## Hg2SiP2S (I-4m2)
r2SCAN results
formation energy per atom: -0.07 eV atom⁻¹

## Cs3AgMgSe2I2 (I-4m2)
r2SCAN results
formation energy per atom: -1.41 eV atom⁻¹

## MnPt3O6 (Cmmm)
r²SCAN+U results
formation energy per atom: -1.04 eV atom⁻¹

## calcium scandium nitride (Ca4Sc3N5) (P-3m1)
r2SCAN results
formation energy per atom: -1.45 eV atom⁻¹

## Hf3ZrC4 (Pm-3m)
r2SCAN results
formation energy per atom: -1.06 eV atom⁻¹

## In4Se3 (Pnnm)
r²SCAN+rVV10 results
formation energy per atom: -0.55 eV atom⁻¹

## CaMnSiS4 (Cmcm)
r2SCAN results
formation energy per atom: -1.29 eV atom⁻¹

## FeAl2(PO4)3 (P-1)
r²SCAN+U results
formation energy per atom: -2.68 eV atom⁻¹